Computed values

With r2SCAN meta-GGA, we obtain for La2RhZn (P2/m, No. 10) an imaginary dielectric function ε2 (interband only) at 0.5 eV of 38, an imaginary dielectric function ε2 (interband only) at 0.75 eV of 34, an imaginary dielectric function ε2 (interband only) at 1 eV of 36, an imaginary dielectric function ε2 (interband only) at 1.25 eV of 30, an imaginary dielectric function ε2 (interband only) at 1.5 eV of 26 and an imaginary dielectric function ε2 (interband only) at 2 eV of 21. With r2SCAN meta-GGA, we obtain for Y4In2O (I4/mmm) an imaginary dielectric function ε2 (interband only) at 3 eV of 6.9 and an imaginary dielectric function ε2 (interband only) at 5 eV of 6.9. With r2SCAN meta-GGA, we obtain for LaMgAg (P-62m, No. 189) an imaginary dielectric function ε2 (interband only) at 3 eV of 7.1 and an imaginary dielectric function ε2 (interband only) at 5 eV of 4.8. With r2SCAN meta-GGA, we obtain for TiTaN (P3m1, No. 156) an imaginary dielectric function ε2 (interband only) at 0.5 eV of 47, an imaginary dielectric function ε2 (interband only) at 0.75 eV of 46, an imaginary dielectric function ε2 (interband only) at 1 eV of 40, an imaginary dielectric function ε2 (interband only) at 1.25 eV of 30, an imaginary dielectric function ε2 (interband only) at 1.5 eV of 25 and an imaginary dielectric function ε2 (interband only) at 2 eV of 21. Calculations on Hf2Ta3Ir (P63/mmc, No. 194) with r2SCAN meta-GGA yield an imaginary dielectric function ε2 (interband only) at 3 eV of 14 and an imaginary dielectric function ε2 (interband only) at 5 eV of 9.7. With r2SCAN meta-GGA, we obtain for NiAs-type TiS an imaginary dielectric function ε2 (interband only) at 3 eV of 9.4 and an imaginary dielectric function ε2 (interband only) at 5 eV of 5.2. With r2SCAN+rVV10, we obtain for LaYSe2 (R-3m) an imaginary dielectric function ε2 (interband only) at 0.5 eV of 23, an imaginary dielectric function ε2 (interband only) at 0.75 eV of 5.8, an imaginary dielectric function ε2 (interband only) at 1 eV of 2.7, an imaginary dielectric function ε2 (interband only) at 1.25 eV of 2.2, an imaginary dielectric function ε2 (interband only) at 1.5 eV of 1.9 and an imaginary dielectric function ε2 (interband only) at 2 eV of 2.9. With r2SCAN meta-GGA, we obtain for Sr2Cu4SnSb3 (P-4m2) an imaginary dielectric function ε2 (interband only) at 0.5 eV of 86, an imaginary dielectric function ε2 (interband only) at 0.75 eV of 28, an imaginary dielectric function ε2 (interband only) at 1 eV of 16, an imaginary dielectric function ε2 (interband only) at 1.25 eV of 10, an imaginary dielectric function ε2 (interband only) at 1.5 eV of 6.7 and an imaginary dielectric function ε2 (interband only) at 2 eV of 6.7. With r2SCAN meta-GGA, we obtain for LaGe3 (P63/mmc, No. 194) an imaginary dielectric function ε2 (interband only) at 0.5 eV of 34, an imaginary dielectric function ε2 (interband only) at 0.75 eV of 26, an imaginary dielectric function ε2 (interband only) at 1 eV of 25, an imaginary dielectric function ε2 (interband only) at 1.25 eV of 28, an imaginary dielectric function ε2 (interband only) at 1.5 eV of 28 and an imaginary dielectric function ε2 (interband only) at 2 eV of 26. With r2SCAN+rVV10, we obtain for CoTe2I (P-1, No. 2) an imaginary dielectric function ε2 (interband only) at 0.5 eV of 34, an imaginary dielectric function ε2 (interband only) at 0.75 eV of 21, an imaginary dielectric function ε2 (interband only) at 1 eV of 15, an imaginary dielectric function ε2 (interband only) at 1.25 eV of 15, an imaginary dielectric function ε2 (interband only) at 1.5 eV of 15 and an imaginary dielectric function ε2 (interband only) at 2 eV of 15. With r2SCAN meta-GGA, we obtain for Zr6IrPd5 (Immm, No. 71) an imaginary dielectric function ε2 (interband only) at 0.5 eV of 108, an imaginary dielectric function ε2 (interband only) at 0.75 eV of 56, an imaginary dielectric function ε2 (interband only) at 1 eV of 39, an imaginary dielectric function ε2 (interband only) at 1.25 eV of 27, an imaginary dielectric function ε2 (interband only) at 1.5 eV of 21 and an imaginary dielectric function ε2 (interband only) at 2 eV of 11. Calculations on DyAlGe (Cmcm, No. 63) with r2SCAN meta-GGA yield an imaginary dielectric function ε2 (interband only) at 3 eV of 18 and an imaginary dielectric function ε2 (interband only) at 5 eV of 10. Calculations on Y5Bi4As (I4/mmm) with r2SCAN+rVV10 yield an imaginary dielectric function ε2 (interband only) at 0.5 eV of 8.0, an imaginary dielectric function ε2 (interband only) at 0.75 eV of 2.7, an imaginary dielectric function ε2 (interband only) at 1 eV of 7.4, an imaginary dielectric function ε2 (interband only) at 1.25 eV of 14, an imaginary dielectric function ε2 (interband only) at 1.5 eV of 13 and an imaginary dielectric function ε2 (interband only) at 2 eV of 12. Calculations on Sc3NiAg (Fmmm, No. 69) with r2SCAN meta-GGA yield an imaginary dielectric function ε2 (interband only) at 0.5 eV of 89, an imaginary dielectric function ε2 (interband only) at 0.75 eV of 43, an imaginary dielectric function ε2 (interband only) at 1 eV of 35, an imaginary dielectric function ε2 (interband only) at 1.25 eV of 27, an imaginary dielectric function ε2 (interband only) at 1.5 eV of 20 and an imaginary dielectric function ε2 (interband only) at 2 eV of 11. With r2SCAN meta-GGA, we obtain for ordered Ba0.5Sr0.5IrN (P-4m2, No. 115) an imaginary dielectric function ε2 (interband only) at 3 eV of 8.1 and an imaginary dielectric function ε2 (interband only) at 5 eV of 3.5. With r2SCAN meta-GGA, we obtain for Sc4Zn3Al (R-3m, No. 166) an imaginary dielectric function ε2 (interband only) at 0.5 eV of 13, an imaginary dielectric function ε2 (interband only) at 0.75 eV of 5.0, an imaginary dielectric function ε2 (interband only) at 1 eV of 8.3, an imaginary dielectric function ε2 (interband only) at 1.25 eV of 18, an imaginary dielectric function ε2 (interband only) at 1.5 eV of 27 and an imaginary dielectric function ε2 (interband only) at 2 eV of 21. With r2SCAN meta-GGA, we obtain for AcPd2F8 (Immm, No. 71) an imaginary dielectric function ε2 (interband only) at 0.5 eV of 0.34, an imaginary dielectric function ε2 (interband only) at 0.75 eV of 0.97, an imaginary dielectric function ε2 (interband only) at 1 eV of 1.3, an imaginary dielectric function ε2 (interband only) at 1.25 eV of 2.2, an imaginary dielectric function ε2 (interband only) at 1.5 eV of 0.82 and an imaginary dielectric function ε2 (interband only) at 2 eV of 0.24. With r2SCAN meta-GGA, we obtain for Sc2AlN (P63/mmc, No. 194) an imaginary dielectric function ε2 (interband only) at 0.5 eV of 31, an imaginary dielectric function ε2 (interband only) at 0.75 eV of 36, an imaginary dielectric function ε2 (interband only) at 1 eV of 13, an imaginary dielectric function ε2 (interband only) at 1.25 eV of 12, an imaginary dielectric function ε2 (interband only) at 1.5 eV of 12 and an imaginary dielectric function ε2 (interband only) at 2 eV of 10. Calculations on SrLaPt2Zn2 (P-3m1, No. 164) with r2SCAN meta-GGA yield an imaginary dielectric function ε2 (interband only) at 0.5 eV of 46, an imaginary dielectric function ε2 (interband only) at 0.75 eV of 25, an imaginary dielectric function ε2 (interband only) at 1 eV of 28, an imaginary dielectric function ε2 (interband only) at 1.25 eV of 24, an imaginary dielectric function ε2 (interband only) at 1.5 eV of 24 and an imaginary dielectric function ε2 (interband only) at 2 eV of 12. Calculations on ZrPdCuGa (F-43m, No. 216) with r2SCAN meta-GGA yield an imaginary dielectric function ε2 (interband only) at 0.5 eV of 4.9, an imaginary dielectric function ε2 (interband only) at 0.75 eV of 27, an imaginary dielectric function ε2 (interband only) at 1 eV of 32, an imaginary dielectric function ε2 (interband only) at 1.25 eV of 28, an imaginary dielectric function ε2 (interband only) at 1.5 eV of 24 and an imaginary dielectric function ε2 (interband only) at 2 eV of 16. Calculations on Sc4Ag2ZnGa (R-3m) with r2SCAN meta-GGA yield an imaginary dielectric function ε2 (interband only) at 3 eV of 8.7 and an imaginary dielectric function ε2 (interband only) at 5 eV of 6.7. Calculations on C49 TiSi2 (Cmcm, No. 63) with r2SCAN meta-GGA yield an imaginary dielectric function ε2 (interband only) at 0.5 eV of 23, an imaginary dielectric function ε2 (interband only) at 0.75 eV of 22, an imaginary dielectric function ε2 (interband only) at 1 eV of 23, an imaginary dielectric function ε2 (interband only) at 1.25 eV of 26, an imaginary dielectric function ε2 (interband only) at 1.5 eV of 28 and an imaginary dielectric function ε2 (interband only) at 2 eV of 24. Calculations on LaIn2Ga (P4/mmm) with r2SCAN meta-GGA yield an imaginary dielectric function ε2 (interband only) at 0.5 eV of 44, an imaginary dielectric function ε2 (interband only) at 0.75 eV of 27, an imaginary dielectric function ε2 (interband only) at 1 eV of 47, an imaginary dielectric function ε2 (interband only) at 1.25 eV of 42, an imaginary dielectric function ε2 (interband only) at 1.5 eV of 35 and an imaginary dielectric function ε2 (interband only) at 2 eV of 23. With r2SCAN meta-GGA, we obtain for Hf4Rh5Ir (C2/m, No. 12) an imaginary dielectric function ε2 (interband only) at 0.5 eV of 60, an imaginary dielectric function ε2 (interband only) at 0.75 eV of 46, an imaginary dielectric function ε2 (interband only) at 1 eV of 38, an imaginary dielectric function ε2 (interband only) at 1.25 eV of 32, an imaginary dielectric function ε2 (interband only) at 1.5 eV of 25 and an imaginary dielectric function ε2 (interband only) at 2 eV of 23.